Simulation summary

Q: What does DFT-r2SCAN give for C on As's site next to Ga on As's site in zinc-blende GaAs (space group F-43m) (charge +1) (remark: such values missed their lab check; the ground state's spin is unsure; one k-point can split like atoms by about 0.3 eV)?
A: The initial-state As 3d binding-energy shift from the perfect crystal (mean over 2 atoms 3.3 Å from the defect's centre) is 0.29 eV, the initial-state As 3d binding-energy shift from the perfect crystal (mean over 2 atoms 4.5 Å from the defect's centre) is 0.34 eV, the initial-state As 3d binding-energy shift from the perfect crystal (mean over 2 atoms 5.1 Å from the defect's centre) is 0.04 eV, the initial-state As 3d binding-energy shift from the perfect crystal (mean over 2 atoms 5.2 Å from the defect's centre) is 0.01 eV, the initial-state As 3d binding-energy shift from the perfect crystal (mean over 2 atoms 5.4 Å from the defect's centre) is 0.37 eV and the initial-state As 3d binding-energy shift from the perfect crystal (one atom 5.9 Å from the defect's centre) is -0.01 eV.